Ga1 In4 Mg1 in C2/m | r2SCAN | hull distance 78 meV/atom